Simulation summary

EuGeBr in P-3m1 by r2SCAN+rVV10 (remark: the magnetic order is undecided) -> maximum magnetic moment on an individual atom 6.80 μ_B, spontaneous magnetization 0.95 T, unsigned degree of spin polarisation at EF 85 %, ferromagnetic stabilization energy relative to the lowest competing magnetic order 0.0 meV per magnetic atom
LaTi2Ir2(105) surface in I4/mmm by DFT (r2SCAN) -> electron work function 3.20 eV
La5Te7(20-3) surface in C2/m by r2SCAN+rVV10 -> electron work function 3.97 eV
ordered Ga0.2Al0.8Sb in Imm2 by r2SCAN+rVV10 -> density 4.50 g cm⁻³, decomposition energy (negative if stable) 2 meV/atom, cohesive energy (E_coh) 3.42 eV per atom
Sr5Cd3 in I4/mcm by r2SCANh (remark: the magnetic order is undecided) -> total magnetic moment per atom 0.02 μ_B/atom
HfTiW4 in F-43m, (211) surface by DFT (PBEsol) -> surface energy per unit area 3.33 J m-2
Ag16Sn7WTe8S16 in Fmm2 by r2SCANh -> total magnetic moment per atom 0.00 μ_B/atom
Ba2Ge2Se5 in Pnma by DFT (r2SCAN) -> bulk modulus B 26 GPa